We ran derived from the study of a defect (r2SCAN, against HSE06's band edges), and from the study of self-trapping (r2SCAN, with the carrier's self-interaction removed) on AlWO4F (space group #15) and found that its ΔE for replacing h⁺ with H⁺ is -1.87 eV.

When Sr2BiVO6 (space group #36) is calculated with derived from the study of a defect (r2SCAN, against HSE06's band edges), and from the study of self-trapping (r2SCAN, with the carrier's self-interaction removed), the ΔE for replacing h⁺ with H⁺ is -0.74 eV.

When orthorhombic dicesium molybdate is calculated with derived from the study of a defect (r2SCAN, against HSE06's band edges), and from the study of self-trapping (r2SCAN, with the carrier's self-interaction removed), the ΔE for replacing h⁺ with H⁺ is -1.58 eV.

We ran derived from the study of a defect (r2SCAN, against HSE06's band edges), and from the study of self-trapping (r2SCAN, with the carrier's self-interaction removed) on LiGa2ZrTa3O13 (space group #4) and found that its ΔE for replacing h⁺ with H⁺ is -1.86 eV.

We ran derived from the study of a defect (r2SCAN, against HSE06's band edges), and from the study of self-trapping (r2SCAN, with the carrier's self-interaction removed) on Ca2Sc2O5 (space group #62) and found that its ΔE for replacing h⁺ with H⁺ is -1.04 eV.

When an interstitial H atom in Sr3Ga3Ge2TaO14 (space group #150) is calculated with derived from the study of a defect (r2SCAN, against HSE06's band edges), and from the study of self-trapping (r2SCAN, with the carrier's self-interaction removed), the ΔE for replacing h⁺ with H⁺ is -1.25 eV.

When calcium metaniobate (CaNb2O6) (space group #60) is calculated with derived from the study of a defect (r2SCAN, against HSE06's band edges), and from the study of self-trapping (r2SCAN, with the carrier's self-interaction removed), the ΔE for replacing h⁺ with H⁺ is -1.90 eV.

When weberite-type Y3TaO7 (space group #20) is calculated with derived from the study of a defect (r2SCAN, against HSE06's band edges), and from the study of self-trapping (r2SCAN, with the carrier's self-interaction removed), the ΔE for replacing h⁺ with H⁺ is -1.22 eV.

When ordered Ga1.5Al0.5O3 (space group #8) is calculated with derived from the study of a defect (r2SCAN, against HSE06's band edges), and from the study of self-trapping (r2SCAN, with the carrier's self-interaction removed), the ΔE for replacing h⁺ with H⁺ is -1.35 eV.

We ran derived from the study of a defect (r2SCAN, against HSE06's band edges), and from the study of self-trapping (r2SCAN, with the carrier's self-interaction removed) on BaHfGe3O9 (space group #188) and found that its ΔE for replacing h⁺ with H⁺ is -1.52 eV.

When Bi25VO40 (space group #5) is calculated with derived from the study of a defect (r2SCAN, against HSE06's band edges), and from the study of self-trapping (r2SCAN, with the carrier's self-interaction removed), the ΔE for replacing h⁺ with H⁺ is -0.93 eV.